Calculations on Y6TeO12 (R-3) with phonons at Γ and the response to a field (r2SCAN) yield a static dielectric constant used in AMSET of 14.0 and a polar phonon effective energy ħω_eff of 67 meV. With phonons at Γ and the response to a field (r2SCAN), we obtain for tetragonal Ag2 B1 Ga1 Se4 (I-4, no. 82) (temperature: 600, bands: hse06, carriers: holes, doping: 19) a static dielectric constant used in AMSET of 10.7 and a polar phonon effective energy ħω_eff of 22 meV. With phonons at Γ and the response to a field (r2SCAN), we obtain for trigonal N3 Sc2 Y1 (P-3m1, no. 164) a static dielectric constant used in AMSET of 59.2 and a polar phonon effective energy ħω_eff of 76 meV. Calculations on triclinic N4 Sn1 Sr4 (P-1, no. 2) with phonons at Γ and the response to a field (r2SCAN+rVV10) yield a static dielectric constant used in AMSET of 16.9 and a polar phonon effective energy ħω_eff of 47 meV. Calculations on NaSb3O4Cl2 (Amm2) with phonons at Γ and the response to a field (r2SCAN+rVV10) yield a static dielectric constant used in AMSET of 25.9 and a polar phonon effective energy ħω_eff of 41 meV. With phonons at Γ and the response to a field (r2SCAN), we obtain for chalcopyrite zinc silicon arsenide a static dielectric constant used in AMSET of 12.6 and a polar phonon effective energy ħω_eff of 35 meV. Calculations on trigonal zirconium disulfide (P-3m1, no. 164) with phonons at Γ and the response to a field (r2SCAN+rVV10) yield a static dielectric constant used in AMSET of 30.1 and a polar phonon effective energy ħω_eff of 43 meV. With phonons at Γ and the response to a field (r2SCAN), we obtain for tetragonal Hg1 In4 P4 S1 (I-4, no. 82) (temperature: 900, bands: hse06, carriers: holes, doping: 19) a static dielectric constant used in AMSET of 14.7 and a polar phonon effective energy ħω_eff of 31 meV. With phonons at Γ and the response to a field (r2SCAN+rVV10), we obtain for hexagonal B1 Ba3 O3 P1 (P6₃/mmc, no. 194) a static dielectric constant used in AMSET of 14.1 and a polar phonon effective energy ħω_eff of 36 meV. With phonons at Γ and the response to a field (r2SCAN+rVV10), we obtain for hexagonal Hg1 P2 (P6₃/mmc, no. 194) (temperature: 600, bands: hse06, carriers: holes, doping: 21) a static dielectric constant used in AMSET of 19.7 and a polar phonon effective energy ħω_eff of 5 meV. Calculations on rhombohedral Ba4 O6 Pd1 (R-3c, no. 167) with phonons at Γ and the response to a field (r2SCAN) yield a static dielectric constant used in AMSET of 18.3 and a polar phonon effective energy ħω_eff of 41 meV. With phonons at Γ and the response to a field (r2SCAN+rVV10), we obtain for tetragonal Ge1 Li2 Pb1 S4 (I-42m, no. 121) a static dielectric constant used in AMSET of 66.0 and a polar phonon effective energy ħω_eff of 20 meV.